r2SCAN on HSE06 geometries run on baddeleyite (zirconium oxide), pair made of lanthanum at the zirconium position and germanium at the zirconium position (La_{Zr}–Ge_{Zr}), charge 0, spin 1/2, about C1 symmetry, nucleus: Zr with 7 O at 2.06 to 2.21 Å, 2.18 Å from the atom with the most spin (remark: a lower, rearranged state exists) finished: quadrupole coupling eQVzz/h of ⁹¹Zr = -25.9 MHz, net spin on the atom (in its Voronoi cell) = -0.006 electrons